ZnHgCd2S4 [Pm, no. 6] was studied in GGA-PBEsol, where its cell volume per atom equals 23.5 Å^3/atom.

Within r²SCAN, SnSmO [P4/nmm, no. 129] is found to have a cell volume per atom of 22.4 Å^3/atom.

Within SevenNet-l3i5 (machine-learned potential), Bi2RuKO6 [R3, no. 146] is found to have a C44 of 23.34 GPa, a Poisson's ratio (Voigt–Reuss–Hill average) of 0.390, an isotropic aggregate VP of 3.578 km s⁻¹, a polycrystalline transverse sound velocity of 1.522 km s⁻¹ and a Debye temperature from elastic wave velocities of 203.6 K.

Within vdW-DF-cx, copper silver sulfide [Ima2, no. 46] is found to have a formation energy of -0.06 eV/atom.

Within PET-OMat-S (machine-learned potential), Al4Co5 [I4/mmm, no. 139] is found to have a cell volume per atom of 12.1 Å^3/atom.

C6H16CoN10O8 [P-1, no. 2] (+3.6% (001) biaxial strain) was studied in HSE06+D3, where its magnetic moment equals 0.07 Bohr magnetons per atom.

Sc6As4TeS [C2/m, no. 12] (+1% uniaxial strain parallel to [001]) was studied in r²SCAN, where its electronic DOS in a window of about ±0.4 eV centered on the Fermi energy equals 0.350 states/eV per atom, its E_strained − E_unstrained equals 0.894 meV atom⁻¹ and its uniaxial stress (tension positive) equals 1.375 GPa.

Within GGA-PBEsol, Pt3WTi2 [P3m1, no. 156] (under 6 GPa) is found to have a unit cell dimension a of 2.771 Å, a c of 13.43 Å, a volumetric mass density of 16.07 g/cm³, a mean distance to the closest neighbouring atom of 2.683 Å, a distance from titanium to the closest atom in its first coordination shell of 2.648 Å and a longest Ti–neighbour distance in the first coordination sphere of 2.844 Å.

Ni3PtSi4 [Cmc21, no. 36] was studied in optB88-vdW, where its electronic DOS in a window of about ±0.4 eV centered on the Fermi energy equals 0.294 states/eV per atom.

Mg2Y3 [P4/mmm] was studied in optB88-vdW, where its formation energy equals -0.07 eV/atom.

Hf2Ni3Si4 [P-3m1] was studied in vdW-DF-C09, where its electronic DOS in a window of about ±0.2 eV centered on the Fermi energy equals 0.350 states/eV per atom.

KYHfTiO6 [F-43m] (at 4 GPa) was studied in MS1, where its calculated Eg^dir equals 2.752 eV.

Ca3Ir2O6 [R-3c] (on the lattice of Ca3Co2O6) was studied in GGA-PBEsol, where its magnetic moment equals 0.05 Bohr magnetons per atom.

Na2KAsO4 [I-42m, no. 121] was studied in HSE, where its effective mass of electrons equals 0.45 m0.

AgLa2N2O [C2/m, no. 12] was studied in GGA-PBEsol, where its formation energy equals -1.34 eV/atom.

Within AM05, NaCd2AlTe4 [I-42m] is found to have a cell volume per atom of 34.2 Å^3/atom.

C3H5N9 [P-1, no. 2] (-2% (001) biaxial strain) was studied in r²SCAN, where its effective mass of electrons equals 2.32 m0.

Within r²SCAN, W3CrO12 [Cm] is found to have a unit cell dimension a of 10.67 Å, a lattice constant b of 10.71 Å, a c of 3.843 Å, a volumetric mass density of 6.016 g/cm³, a mean distance to the closest neighbouring atom of 1.756 Å and a conventional unit-cell parameter β of 90.42 degrees.

K2CsOCl [P4/mbm, no. 127] was studied in GAM, where its formation energy equals -1.24 eV/atom.

Within SG4, BiHfMg [P4/nmm, no. 129] is found to have an electronic DOS in a window of about ±0.2 eV centered on the Fermi energy of 0.310 states/eV per atom, an isotropic shear modulus μ (Hill approximation) of 34.11 GPa, a VRH-averaged elastic modulus E of 88.14 GPa, a C11 of 113.8 GPa, a C12 of 59.43 GPa and a C13 of 37.05 GPa.

Within GGA-PBEsol, cadmium metaborate [I4/m, no. 87] (-1.2% uniaxial strain parallel to [001]) is found to have a cell volume per atom of 10.1 Å^3/atom.

Within HSE06+BSE, C8H10P2 [P21/c, no. 14] is found to have an Eb (lowest direct exciton) of 2.266 eV.

Within GGA-PBEsol, NbSr2AlO6 [P4/mmm, no. 123] is found to have a formation energy of -3.09 eV/atom.

Within rev-vdW-DF2, MoSn2S3Se3 [R3] is found to have a formation energy of -0.46 eV/atom.

NiCoCaSi2 [I-4, no. 82] was studied in r²SCAN, where its formation energy equals -0.60 eV/atom.

Co4WTa [P-3m1, no. 164] was studied in PET-OMat-S (machine-learned potential), where its cell volume per atom equals 12.4 Å^3/atom.

SnClI [Pnma, no. 62] was studied in vdW-DF2, where its effective mass of electrons equals 0.53 m0.

Mo3Zr [Fm-3m, no. 225] (constrained to the TiMo3 lattice) was studied in r²SCAN, where its bulk modulus equals 285 GPa.

Within HSE06+BSE, C5N4 [R3c, no. 161] ([1-100], [11-20] shear strain component = +6.75%) is found to have an Eb (lowest direct exciton) of 3.234 eV, a first bright exciton energy EX of 5.403 eV and an index of refraction at 589 nm (excitons included) of 1.666.

Within r²SCAN, AlCu4 [I4/m, no. 87] is found to have a volumetric mass density of 7.812 g/cm³, a mean distance to the closest neighbouring atom of 2.556 Å, a unit cell dimension a of 5.764 Å, a c of 3.597 Å and an average distance from the Cu site to its 12 nearest neighbors of 2.566 Å.

As measured, unstrained TeO2 (P41212) has a refractive index of 2.37 (single crystal). alpha-TeO2 [P41212] (+3% biaxial strain in the (001) plane) was studied in SCAN+rVV10, where its E_onset (α = 10 μm⁻¹) equals 3.530 eV, its power reflection coefficient at 589 nm equals 18.30 %, its real refractive index (589 nm) equals 2.495, its k at 589 nm equals 0.000, its real refractive index (193 nm) equals 1.794 and its k at 193 nm equals 1.354.

Zn3MgSe2Te2 [Cmm2, no. 35] was studied in r2SCAN0 (remark: doubtful), where its k at 589 nm equals 0.000.